DFT results

At the r²SCAN, from the Fermi surface level, Ta2WRe in P4/nmm shows a directionally averaged Drude plasma energy of 5.57 eV.

At the r²SCAN+rVV10, from the Fermi surface level, CsSr2As in R-3m, #166 shows a directionally averaged Drude plasma energy of 2.02 eV.

According to r²SCAN, from the Fermi surface, Ti3SnN in Cmcm, #63 has a directionally averaged Drude plasma energy of 2.89 eV.

At the r²SCAN, from the Fermi surface level, ScNb in Pm-3m, #221 shows a directionally averaged Drude plasma energy of 5.14 eV.